Calculated properties

With GGA-PBEsol, we obtain for Mn diffusion along the coincidence interface of Cu(111) with O-terminated α-Al2O3(0001) (matched at 13:4 surface cells, rotated by 13.9°, Al2O3 strained by -4.2% and -4.2%) (remark: the same calculation in r2SCAN missed its lab check; an idealized interface; metastable, as the host can rebuild around the defect) an energy of substitutional Mn paired with an Cu-site vacancy, relative to the lowest-energy Mn state there of 0.04 eV.